DFT results

| Crystal | Space group | Theory | Result |
|---|---|---|---|
| yttrium titanium arsenide YTiAs₂ | R3̄m | r2SCAN | real dielectric function ε_1(633 nm) 9.3; ε_2 at 633 nm 12 |
| barium manganese arsenide BaMn₃As₃ | P6₃/m | r2SCAN | d_NN(Mn–As) 2.48 angstrom; d_NN(Ba–As) 3.46 angstrom |